DFT results

harmonic transition-state theory on optB88-vdW//rev-vdW-DF2 gives the reaction TiCpCl3* + AlH2* → TiCpCl2* + AlH2Cl* on Al-terminated Al3Ti(110) (remark: the same calculation in rev-vdW-DF2 missed its lab check on barriers; only an estimate, as no saddle converged) a log10 of the forward rate constant in s⁻¹ (200 °C, per site at unit coverages) of 6.8, a log10 of the forward rate constant in s⁻¹ (300 °C, per site at unit coverages) of 7.6, a log10 of the forward rate constant in s⁻¹ (400 °C, per site at unit coverages) of 8.1 and a log10 of the backward rate constant in s⁻¹ (300 °C, per site at unit coverages) of -0.3.

harmonic transition-state theory on RPBE//rev-vdW-DF2 gives CH2NC(a) → CH2(a) + CN(a), IrAl(110), Al/Ir termination a log10 of the forward rate constant in s⁻¹ (200 °C) of 9.5, a log10 of the forward rate constant in s⁻¹ (300 °C) of 10.2, a log10 of the forward rate constant in s⁻¹ (400 °C) of 10.7 and a log10 of the backward rate constant in s⁻¹ (300 °C, per site at unit coverages) of 9.8.

harmonic transition-state theory on optB88-vdW//rev-vdW-DF2 gives the reaction AlH(Me-amd)* → AlH* + Me-amd* on Al-terminated RuAl(100) (Me-amd: N,N'-dimethylacetamidinate) (remark: the same calculation in rev-vdW-DF2 missed its lab check on barriers) a log10 of the forward rate constant in s⁻¹ (200 °C) of 11.7, a log10 of the forward rate constant in s⁻¹ (300 °C) of 11.9, a log10 of the forward rate constant in s⁻¹ (400 °C) of 12.1 and a log10 of the backward rate constant in s⁻¹ (300 °C, per site at unit coverages) of 10.4.

harmonic transition-state theory on r2SCAN+rVV10//rev-vdW-DF2 predicts that F atom transfer from adsorbed SiFI2 to the Si-terminated Mo3Si(110) surface, leaving SiI2* (remark: the same calculation in rev-vdW-DF2 missed its lab check on barriers) has a log10 of the forward rate constant in s⁻¹ (200 °C) of 0.5, a log10 of the forward rate constant in s⁻¹ (300 °C) of 2.6, a log10 of the forward rate constant in s⁻¹ (400 °C) of 4.1 and a log10 of the backward rate constant in s⁻¹ (300 °C, per site at unit coverages) of 6.7.

harmonic transition-state theory on RPBE//rev-vdW-DF2 predicts that the elementary step SiHOH* + * → SiOH* + H* on tetragonal MoSi2(112) with Si termination has a log10 of the forward rate constant in s⁻¹ (200 °C) of 5.2, a log10 of the forward rate constant in s⁻¹ (300 °C) of 6.5 and a log10 of the forward rate constant in s⁻¹ (400 °C) of 7.4.

harmonic transition-state theory on RPBE//rev-vdW-DF2 predicts that the reaction NH* → H* + N* on Al/Ni-terminated NiAl(110) precovered with 10.7 O per nm² (0.94 nm² cell) (remark: the surface itself rearranges; the layer rearranges into a higher form than its reference, and a lower one may exist) has a log10 of the forward rate constant in s⁻¹ (200 °C) of 1.1, a log10 of the forward rate constant in s⁻¹ (300 °C) of 3.3 and a log10 of the forward rate constant in s⁻¹ (400 °C) of 4.8.

harmonic transition-state theory on r2SCAN+rVV10//rev-vdW-DF2 predicts that the O-transfer step from adsorbed HCHO to the Co(0001) surface, HCHO* → CH2* + O* (remark: the same calculation in rev-vdW-DF2 missed its lab check on barriers) has a log10 of the forward rate constant in s⁻¹ (200 °C) of 5.8, a log10 of the forward rate constant in s⁻¹ (300 °C) of 7.1, a log10 of the forward rate constant in s⁻¹ (400 °C) of 8.0, a log10 of the backward rate constant in s⁻¹ (300 °C, per site at unit coverages) of 1.7 and a log10 of the reaction probability per collision from the gas (300 °C) of 0.0.

harmonic transition-state theory on rev-vdW-DF2 predicts that the reaction Ti(CH3C(CH2)CH3)Br3* → TiBr3* + CH3C(CH2)CH3* on Al-terminated γ-TiAl(110) (remark: this method missed its lab check on barriers; the barrier may be far too high, as the path may not begin at the reactant's lowest pose; no saddle, as the path falls straight to the products) has a log10 of the forward rate constant in s⁻¹ (200 °C) of 10.6, a log10 of the forward rate constant in s⁻¹ (300 °C) of 11.3, a log10 of the forward rate constant in s⁻¹ (400 °C) of 11.7 and a log10 of the backward rate constant in s⁻¹ (300 °C, per site at unit coverages) of 8.1.

harmonic transition-state theory on rev-vdW-DF2 predicts that the reaction CCHCHCHC* → CHCHCHC* + C* on Si-terminated C49-TiSi2(021) (axes a < c < b) (remark: this method missed its lab check on barriers) has a log10 of the forward rate constant in s⁻¹ (200 °C) of 2.1, a log10 of the forward rate constant in s⁻¹ (300 °C) of 4.0, a log10 of the forward rate constant in s⁻¹ (400 °C) of 5.4 and a log10 of the backward rate constant in s⁻¹ (300 °C, per site at unit coverages) of 1.8.

harmonic transition-state theory on r2SCAN+rVV10//rev-vdW-DF2 gives the decomposition of the BH adsorbate to B and H adatoms on iridium (211) (remark: the same calculation in rev-vdW-DF2 missed its lab check on barriers; the saddle is mainly another motion than the bond's breaking) a log10 of the forward rate constant in s⁻¹ (200 °C) of 11.0, a log10 of the forward rate constant in s⁻¹ (300 °C) of 11.4, a log10 of the forward rate constant in s⁻¹ (400 °C) of 11.6 and a log10 of the backward rate constant in s⁻¹ (300 °C, per site at unit coverages) of 5.8.

harmonic transition-state theory on RPBE//rev-vdW-DF2 predicts that the reaction CH2CHCHC* → CHCHCHC* + H* on Rh(111) has a log10 of the forward rate constant in s⁻¹ (200 °C) of 6.3, a log10 of the forward rate constant in s⁻¹ (300 °C) of 7.4, a log10 of the forward rate constant in s⁻¹ (400 °C) of 8.2 and a log10 of the backward rate constant in s⁻¹ (300 °C, per site at unit coverages) of 7.5.

harmonic transition-state theory on rev-vdW-DF2 gives the reaction SiF2I* → SiFI* + F* on Si-terminated NbSi2(10-12) (remark: this method missed its lab check on barriers) a log10 of the forward rate constant in s⁻¹ (200 °C) of 6.6, a log10 of the forward rate constant in s⁻¹ (300 °C) of 7.7, a log10 of the forward rate constant in s⁻¹ (400 °C) of 8.4 and a log10 of the backward rate constant in s⁻¹ (300 °C, per site at unit coverages) of 10.6.

harmonic transition-state theory on optB88-vdW//rev-vdW-DF2 gives the Cl-transfer step from adsorbed RuCl2 to the Ru(0001) surface, RuCl2* → RuCl* + Cl* (remark: the same calculation in rev-vdW-DF2 missed its lab check on barriers) a log10 of the forward rate constant in s⁻¹ (200 °C) of 9.2, a log10 of the forward rate constant in s⁻¹ (300 °C) of 9.8, a log10 of the forward rate constant in s⁻¹ (400 °C) of 10.2 and a log10 of the backward rate constant in s⁻¹ (300 °C, per site at unit coverages) of 7.0.

harmonic transition-state theory on RPBE//rev-vdW-DF2 predicts that the reaction AlH(N(CH3)2)2* → AlH(N(CH3)2)* + N(CH3)2* on Al-terminated θ-CuAl2(001) has a log10 of the forward rate constant in s⁻¹ (200 °C) of 9.5, a log10 of the forward rate constant in s⁻¹ (300 °C) of 10.2, a log10 of the forward rate constant in s⁻¹ (400 °C) of 10.7, a log10 of the backward rate constant in s⁻¹ (300 °C, per site at unit coverages) of 10.1 and a log10 of the reaction probability per collision from the gas (300 °C) of -0.1.

harmonic transition-state theory on rev-vdW-DF2 gives the reaction CH2CHCHC* → CHCHCHC* + H* on Si-terminated ZrSi2(021) (axes c < a < b) (remark: this method missed its lab check on barriers) a log10 of the forward rate constant in s⁻¹ (200 °C) of 3.4, a log10 of the forward rate constant in s⁻¹ (300 °C) of 5.0, a log10 of the forward rate constant in s⁻¹ (400 °C) of 6.2 and a log10 of the backward rate constant in s⁻¹ (300 °C, per site at unit coverages) of 4.1.

harmonic transition-state theory on r2SCAN+rVV10//rev-vdW-DF2 predicts that the elementary step SiF2I* + * → SiF2* + I* on tetragonal WSi2(112) with Si termination (remark: the same calculation in rev-vdW-DF2 missed its lab check on barriers; the saddle has no imaginary mode on a rigid slab; the surface itself rearranges) has a log10 of the forward rate constant in s⁻¹ (200 °C) of 12.1, a log10 of the forward rate constant in s⁻¹ (300 °C) of 12.1, a log10 of the forward rate constant in s⁻¹ (400 °C) of 12.1 and a log10 of the backward rate constant in s⁻¹ (300 °C, per site at unit coverages) of 8.0.

harmonic transition-state theory on r2SCAN+rVV10//rev-vdW-DF2 predicts that the reaction SiH2Cl2* → SiHCl2* + H* on Ni/Si-terminated NiSi(111) precovered with 1.9 acac per nm² (1.54 nm² cell, acac: acetylacetonate) (remark: the same calculation in rev-vdW-DF2 missed its lab check on clean surfaces' barriers) has a log10 of the forward rate constant in s⁻¹ (200 °C) of 13.0, a log10 of the forward rate constant in s⁻¹ (300 °C) of 13.0, a log10 of the forward rate constant in s⁻¹ (400 °C) of 13.0, a log10 of the backward rate constant in s⁻¹ (300 °C, per site at unit coverages) of 3.9 and a log10 of the reaction probability per collision from the gas (300 °C, if the layer doesn't block it) of 0.0.

harmonic transition-state theory on r2SCAN+rVV10//rev-vdW-DF2 predicts that the reaction SiH2Cl* → SiH2* + Cl* on Si-terminated HfSi(210) (axes b < c < a) (remark: the same calculation in rev-vdW-DF2 missed its lab check on barriers) has a log10 of the forward rate constant in s⁻¹ (200 °C) of 12.3, a log10 of the forward rate constant in s⁻¹ (300 °C) of 12.4, a log10 of the forward rate constant in s⁻¹ (400 °C) of 12.4 and a log10 of the backward rate constant in s⁻¹ (300 °C, per site at unit coverages) of 8.1.

harmonic transition-state theory on r2SCAN+rVV10//rev-vdW-DF2 predicts that the decomposition of adsorbed Ta(CH3C(CH2)CH3)Cl4 into adsorbed TaCl4 and adsorbed CH3C(CH2)CH3 on the Al-terminated (110) surface of Al3Ta (remark: the same calculation in rev-vdW-DF2 missed its lab check on barriers) has a log10 of the forward rate constant in s⁻¹ (200 °C) of 9.7, a log10 of the forward rate constant in s⁻¹ (300 °C) of 10.2 and a log10 of the forward rate constant in s⁻¹ (400 °C) of 10.6.

harmonic transition-state theory on r2SCAN+rVV10//rev-vdW-DF2 gives the surface step SiH2Cl(ads) → SiHCl(ads) + H(ads) on CsCl-structured RuSi(110) with mixed Ru/Si termination (remark: the same calculation in rev-vdW-DF2 missed its lab check on barriers) a log10 of the forward rate constant in s⁻¹ (200 °C) of 7.5, a log10 of the forward rate constant in s⁻¹ (300 °C) of 8.6, a log10 of the forward rate constant in s⁻¹ (400 °C) of 9.4 and a log10 of the backward rate constant in s⁻¹ (300 °C, per site at unit coverages) of 10.3.

harmonic transition-state theory on RPBE//rev-vdW-DF2 predicts that cleavage of Pt(CH2)(CH3)(CO)2* into Pt(CH3)(CO)2* and CH2* on PtSi(011) terminated by Si (axis convention b < a < c) has a log10 of the forward rate constant in s⁻¹ (200 °C) of 8.8, a log10 of the forward rate constant in s⁻¹ (300 °C) of 9.6, a log10 of the forward rate constant in s⁻¹ (400 °C) of 10.2 and a log10 of the backward rate constant in s⁻¹ (300 °C, per site at unit coverages) of 11.3.

harmonic transition-state theory on rev-vdW-DF2 predicts that the decomposition of surface-bound SiF3CH3 to surface-bound CH3 and SiF3 on silicon-terminated CoSi2(111) (remark: this method missed its lab check on barriers) has a log10 of the forward rate constant in s⁻¹ (200 °C) of -9.8, a log10 of the forward rate constant in s⁻¹ (300 °C) of -6.1, a log10 of the forward rate constant in s⁻¹ (400 °C) of -3.5, a log10 of the backward rate constant in s⁻¹ (300 °C, per site at unit coverages) of -9.4 and a log10 of the reaction probability per collision from the gas (300 °C) of -19.5.

harmonic transition-state theory on optB88-vdW//rev-vdW-DF2 gives the reaction Mo(OH)Cl* → MoCl* + OH* on Mo/N-terminated β-Mo2N(001) (remark: the same calculation in rev-vdW-DF2 missed its lab check on barriers) a log10 of the forward rate constant in s⁻¹ (200 °C) of 2.0, a log10 of the forward rate constant in s⁻¹ (300 °C) of 4.1, a log10 of the forward rate constant in s⁻¹ (400 °C) of 5.5 and a log10 of the backward rate constant in s⁻¹ (300 °C, per site at unit coverages) of 9.8.

harmonic transition-state theory on r2SCAN+rVV10//rev-vdW-DF2 predicts that C6H6* + O* → cyclo[CCHCHCHCHCH]* + OH* on the Mo(110) surface (remark: the same calculation in rev-vdW-DF2 missed its lab check on barriers) has a log10 of the forward rate constant in s⁻¹ (200 °C, per site at unit coverages) of -2.6, a log10 of the forward rate constant in s⁻¹ (300 °C, per site at unit coverages) of 0.1, a log10 of the forward rate constant in s⁻¹ (400 °C, per site at unit coverages) of 2.0 and a log10 of the backward rate constant in s⁻¹ (300 °C, per site at unit coverages) of 11.0.

harmonic transition-state theory on r2SCAN+rVV10//rev-vdW-DF2 gives the reaction TiCl4* + SiCl3* → TiCl3* + SiCl4* on Si-terminated TiSi(210) (axes b < c < a) (remark: the same calculation in rev-vdW-DF2 missed its lab check on barriers) a log10 of the forward rate constant in s⁻¹ (200 °C, per site at unit coverages) of -8.6, a log10 of the forward rate constant in s⁻¹ (300 °C, per site at unit coverages) of -5.0, a log10 of the forward rate constant in s⁻¹ (400 °C, per site at unit coverages) of -2.4 and a log10 of the backward rate constant in s⁻¹ (300 °C, per site at unit coverages) of 6.9.

harmonic transition-state theory on RPBE//rev-vdW-DF2 gives the reaction Al(EtCp)I* → AlI* + (EtCp)* on Al/Co-terminated CoAl(110) a log10 of the forward rate constant in s⁻¹ (200 °C) of 9.5, a log10 of the forward rate constant in s⁻¹ (300 °C) of 10.1, a log10 of the forward rate constant in s⁻¹ (400 °C) of 10.5 and a log10 of the backward rate constant in s⁻¹ (300 °C, per site at unit coverages) of 7.7.

harmonic transition-state theory on RPBE//rev-vdW-DF2 predicts that the reaction Ta(Cp)* → Ta(cyclo[CCHCHCHCH])* + H* on N-terminated ε-TaN(10-11) has a log10 of the forward rate constant in s⁻¹ (200 °C) of 5.7, a log10 of the forward rate constant in s⁻¹ (300 °C) of 6.9, a log10 of the forward rate constant in s⁻¹ (400 °C) of 7.7 and a log10 of the backward rate constant in s⁻¹ (300 °C, per site at unit coverages) of 5.2.

harmonic transition-state theory on r2SCAN+rVV10//rev-vdW-DF2 predicts that AlH(CH3)Br* → Al(CH3)Br* + H* on Al/Sc-terminated Al3Sc(111) (remark: the same calculation in rev-vdW-DF2 missed its lab check on barriers) has a log10 of the forward rate constant in s⁻¹ (200 °C) of 13.0, a log10 of the forward rate constant in s⁻¹ (300 °C) of 13.1, a log10 of the forward rate constant in s⁻¹ (400 °C) of 13.1, a log10 of the backward rate constant in s⁻¹ (300 °C, per site at unit coverages) of 9.4 and a log10 of the reaction probability per collision from the gas (300 °C) of 0.0.

harmonic transition-state theory on optB88-vdW//rev-vdW-DF2 gives the decomposition of surface-bound SiBrCH3 to surface-bound CH3 and SiBr on silicon-terminated TaSi2(10-12) (remark: the same calculation in rev-vdW-DF2 missed its lab check on barriers; a lower path, on which other bonds change too, may exist) a log10 of the forward rate constant in s⁻¹ (200 °C) of -1.2, a log10 of the forward rate constant in s⁻¹ (300 °C) of 1.2, a log10 of the forward rate constant in s⁻¹ (400 °C) of 2.9 and a log10 of the backward rate constant in s⁻¹ (300 °C, per site at unit coverages) of -0.4.

harmonic transition-state theory on r2SCAN+rVV10//rev-vdW-DF2 predicts that the Cl-transfer step from adsorbed SiCl3 to the Ni(111) surface, SiCl3* → SiCl2* + Cl* (remark: the same calculation in rev-vdW-DF2 missed its lab check on barriers) has a log10 of the forward rate constant in s⁻¹ (200 °C) of 12.2, a log10 of the forward rate constant in s⁻¹ (300 °C) of 12.2, a log10 of the forward rate constant in s⁻¹ (400 °C) of 12.2 and a log10 of the backward rate constant in s⁻¹ (300 °C, per site at unit coverages) of 5.3.

harmonic transition-state theory on RPBE//rev-vdW-DF2 gives the H-transfer step from adsorbed CH2OH to the Cu(111) surface, CH2OH* → CHOH* + H* a log10 of the forward rate constant in s⁻¹ (200 °C) of 5.6, a log10 of the forward rate constant in s⁻¹ (300 °C) of 6.9, a log10 of the forward rate constant in s⁻¹ (400 °C) of 7.8 and a log10 of the backward rate constant in s⁻¹ (300 °C, per site at unit coverages) of 9.4.